Calculated properties

According to PET-OMAD-S (machine-learned potential), a Ga-for-Zn substitution (Ga_Zn) in antiperovskite ZnNi3C (1 in every 8 substituted) has a ΔE_sub of -0.2 eV.
At the HSE06 level, CdNa2STe(11-20) surface in P3m1 (slab thickness = 6.8 Å) shows a calculated minimum direct band gap of 2.484 eV.
At the r2SCAN level, an I-for-Se substitution (I_Se) in ordered HgS0.25Se0.5Te0.25 in Pmm2 (1 in every 8 substituted) shows a calculated energy gap between occupied and unoccupied states of 0.000 eV.
At the HSE12+SOC level, AlInTe3(010) surface in P2_1/c (slab thickness = 4.1 Å) shows an ionization energy of 5.9 eV.
According to r²SCAN+SOC, a neutral Zn vacancy (V_Zn) (site 1 of 3) in Zn3PdSr4 in Pmm2 (cell size N_atoms = 32) has an average DOS within approximately ±0.4 eV of the Fermi level of 0.667 states/eV per atom.
According to AM05, Ba6Sr2Mg in Cm has an average DOS within approximately ±0.4 eV of the Fermi level of 1.117 states/eV per atom.
At the HSE06 level, a Li-for-Ag substitution (Li_Ag) in ZnAg2Ca3 in C2/m (1 in every 8 substituted) shows an average DOS within approximately ±0.4 eV of the Fermi level of 0.640 states/eV per atom.
At the PBEsol level, AlHg2KS4(001) surface in I222 (slab thickness = 12.7 Å) shows an ionization energy of 6.1 eV.
According to HSE06, Mo2HfN3 in P6_322 (remark: doubtful: it includes the strain energy of another functional's geometry) has a ΔE_f of -0.7 eV/atom.
At the HSE06 level, a Pb-for-vanadium substitution (Pb_V) in V2MgO4 in I4_1/amd (1 in every 8 substituted) (remark: doubtful: it includes the strain energy of another functional's geometry) shows a ΔE_sub of 7.2 eV.
At the r2SCAN level, La substituting for Sc in Sc3MoO6 in R-3 (1 in 12) shows a ΔE_sub of 1.0 eV.
According to r2SCAN, MgHfAs2 in R3m has an average DOS within approximately ±0.2 eV of the Fermi level of 0.191 states/eV per atom and an average v_F of 5.974 10⁵ m/s.